{"compound": "gallium zinc oxide (amorphous, 5 Ga per 1 Zn)", "system": "O atom (bonded to 3 Ga; 2.25 Å from the defect) at interstitial H (charge -1; as a hydroxyl; nearest metals Ga at 2.4 Å, Ga at 2.5 Å, Ga at 2.8 Å, Ga at 3.0 Å and Ga at 3.2 Å)", "method": "HSE06 on r2SCAN geometries", "remark": "such values missed their lab check; a learned potential made the glass; metals trap two of the electrons; includes a lasting rearrangement of the glass", "electric quadrupole coupling constant C_Q of the O-17 nucleus [MHz]": 4.72}
{"compound": "amorphous In-Ga-Zn oxide (In:Ga:Zn = 1:4:1)", "system": "O atom (bonded to 1 In and 2 Ga; 2.63 Å from the defect) at interstitial H (charge -1; as H on metal; nearest metals In at 1.9 Å, In at 2.1 Å, Ga at 2.8 Å, In at 3.0 Å and Ga at 3.0 Å)", "method": "HSE06 on r2SCAN geometries", "remark": "such values missed their lab check; a learned potential made the glass; usually not the lowest form at this charge", "electric quadrupole coupling constant C_Q of the O-17 nucleus [MHz]": 6.01}